DFT results

With r²SCAN, we obtain for bulk ZnO (P63mc) in which iodine occupies 2.78% of the oxygen positions (impurity density 1.2×10²¹ cm⁻³) (without spin-orbit coupling, periodic arrangement of neutral dopant atoms, undoped bulk r2SCAN cell dimensions) (remark: the same calculation in HSE06 missed its lab check) an electron optical mass parallel to c for the rigid-band host at equal carrier concentration of 0.457 m_0 and a m_opt,⊥c (undoped host, RBA, matched electron concentration) of 0.477 m_0.
Calculations on GaN (P63mc) with Si on 6.25% of the Ga sites (2.7×10²¹ cm⁻³) (periodic array of neutral dopants, at the undoped r2SCAN lattice, no spin-orbit coupling) with HSE06 on r2SCAN geometries (remark: this method missed its lab check) yield an electron optical mass parallel to c for the rigid-band host at equal carrier concentration of 0.567 m_0 and a m_opt,⊥c (undoped host, RBA, matched electron concentration) of 0.639 m_0.
With r²SCAN, we obtain for InGaZnO₄ (space group R3m) with 1.56% H substitution on the O sublattice (7.7×10²⁰ cm⁻³) (crystal with Ga and Zn in separate layers, periodic array of neutral dopants, site beside 1 Ga and 3 Zn, at the undoped r2SCAN lattice, no spin-orbit coupling) (remark: the same calculation in HSE06 missed its lab check) an electron optical mass parallel to c for the rigid-band host at equal carrier concentration of 0.395 m_0 and a m_opt,⊥c (undoped host, RBA, matched electron concentration) of 0.389 m_0.
With TASK on r2SCAN geometries, we obtain for Si3Ge (P-4m2) with B on 2.08% of the Si sites (7.5×10²⁰ cm⁻³) (ordered alloy, periodic array of neutral dopants, site beside 4 Si, at the undoped r2SCAN lattice, site symmetry -42m, no spin-orbit coupling) (remark: the same calculation in HSE06 missed its lab check; another form is close in energy, and other methods may prefer it) a c-axis optical effective mass of the pure host with the Fermi level rigidly shifted to give the same hole density of 0.314 m_0 and a rigid-band basal-plane (⊥ c) hole optical mass of the dopant-free host at the same carrier concentration of 0.315 m_0.
Calculations on bulk ZnO (P63mc) in which zirconium occupies 6.25% of the zinc positions (impurity density 2.6×10²¹ cm⁻³) (without spin-orbit coupling, periodic arrangement of neutral dopant atoms, undoped bulk r2SCAN cell dimensions) with TASK on r2SCAN geometries (remark: the same calculation in HSE06 missed its lab check) yield an electron optical mass parallel to c for the rigid-band host at equal carrier concentration of 0.639 m_0 and a m_opt,⊥c (undoped host, RBA, matched electron concentration) of 0.683 m_0.
Calculations on As-substituted SnO₂ (P42/mnm, Sn-site dopant fraction x = 6.25%, N_As = 1.7×10²¹ cm⁻³) (without spin-orbit coupling, periodic arrangement of neutral dopant atoms, undoped bulk r2SCAN cell dimensions) with HSE06 on r2SCAN geometries (remark: this method missed its lab check) yield an electron optical mass parallel to c for the rigid-band host at equal carrier concentration of 0.376 m_0 and a m_opt,⊥c (undoped host, RBA, matched electron concentration) of 0.463 m_0.
With LAK on r2SCAN geometries, we obtain for Si₃Ge in the P-4m2 structure with 4.17% As occupancy of the Si sublattice (1.5×10²¹ cm⁻³) (ordered alloy, periodic array of neutral dopants, site beside 2 Si and 2 Ge, at the undoped r2SCAN lattice, site symmetry mm2, no spin-orbit coupling) (remark: the same calculation in HSE06 missed its lab check; another form is close in energy, and other methods may prefer it) an electron optical mass parallel to c for the rigid-band host at equal carrier concentration of 0.508 m_0 and a m_opt,⊥c (undoped host, RBA, matched electron concentration) of 0.457 m_0.
With HSE06 on r2SCAN geometries, we obtain for Si₃Ge:Bi (P-4m2, [Bi] = 7.5×10²⁰ cm⁻³, 6.25% of Ge sites) (ordered alloy, neutral dopants in a periodic supercell, undoped r2SCAN lattice parameters, without SOC) (remark: this method missed its lab check) an electron optical mass parallel to c for the rigid-band host at equal carrier concentration of 0.414 m_0 and a m_opt,⊥c (undoped host, RBA, matched electron concentration) of 0.443 m_0.
With HSE06 on r2SCAN geometries, we obtain for bulk ZnO (P63mc) in which scandium occupies 6.25% of the zinc positions (impurity density 2.6×10²¹ cm⁻³) (without spin-orbit coupling, periodic arrangement of neutral dopant atoms, undoped bulk r2SCAN cell dimensions) (remark: this method missed its lab check) an electron optical mass parallel to c for the rigid-band host at equal carrier concentration of 0.538 m_0 and a m_opt,⊥c (undoped host, RBA, matched electron concentration) of 0.557 m_0.
Calculations on the P6₃mc phase of GaN with 2.08% of its gallium atoms replaced by magnesium (9.2×10²⁰ cm⁻³) (without spin-orbit coupling, periodic arrangement of neutral dopant atoms, undoped bulk r2SCAN cell dimensions) with HSE06 on r2SCAN geometries (remark: this method missed its lab check) yield a c-axis optical effective mass of the pure host with the Fermi level rigidly shifted to give the same hole density of 1.37 m_0 and a rigid-band basal-plane (⊥ c) hole optical mass of the dopant-free host at the same carrier concentration of 1.38 m_0.
Calculations on InGaZnO₄ (space group R3m) with 6.25% Nb substitution on the Zn sublattice (7.7×10²⁰ cm⁻³) (non-SOC calculation, crystal with distinct Ga and Zn layers, ordered array of charge-neutral dopants, undoped lattice constants from r2SCAN) with r²SCAN (remark: the same calculation in HSE06 missed its lab check; dopant states pin the Fermi level, so the carrier count is an estimate) yield an electron optical mass parallel to c for the rigid-band host at equal carrier concentration of 0.457 m_0 and a m_opt,⊥c (undoped host, RBA, matched electron concentration) of 0.428 m_0.
With r2SCAN on r2SCAN+rVV10 geometries, we obtain for 2H-WSe2 (P63/mmc) with As on 1% of the Se sites (3.2×10²⁰ cm⁻³) (bulk layered crystal, periodic array of neutral dopants, at the undoped r2SCAN+rVV10 lattice, no spin-orbit coupling) (remark: the same calculation in HSE06 missed its lab check) a c-axis optical effective mass of the pure host with the Fermi level rigidly shifted to give the same hole density of 0.962 m_0 and a rigid-band basal-plane (⊥ c) hole optical mass of the dopant-free host at the same carrier concentration of 0.810 m_0.